First-principles data

InGaO2 (space group R-3m)
functional: r2SCAN
net spin moment: 0.00 μB per atom

rhombohedral SrUO4(01-12) surface
functional: r2SCAN
E_vac − E_VBM: 6.25 eV

InSiS3 (space group P-31m)
functional: r2SCAN+rVV10 with independent particles and HSE06's gap, at 589 nm
refractive-index anisotropy Δn at 589 nm (when below the direct energy gap): 0.245
n at 589 nm (for ħω < direct Eg): 2.72

calciotantite (CaTa4O11)
functional: r2SCAN+rVV10 with the gap of HSE06, with independent particles
thin-film extinction coefficient (k) at λ = 633 nm: 0.00
633 nm refractive index (RI) of the film: 2.13